Computed values

compound & space group & system & theory & remark & E_form [eV] \\
\hline
ordered Hf0.5Zr0.5GeO4 & I-4 & neutral missing O atom (v_O) (site 1 of 2), 24-atom cell, from the pure elements & PBE & - & 3.8 \\
tungsten diphosphide & C2/m & neutral missing P atom (v_P) (8-fold site), 36-atom cell, P-rich & optB88-vdW & doubtful: it includes the strain energy of another functional's geometry & 1.9 \\
Sc7Cl10 & C2/m & neutral Sc vacancy (site 3 of 4), 51-atom cell, Cl-rich & PBEsol & - & -2.8 \\
Al12W & Im-3 & neutral W-on-Al antisite (W_Al), 26-atom cell, Al-rich & PBEsol & doubtful: it includes the strain energy of another functional's geometry & 2.0 \\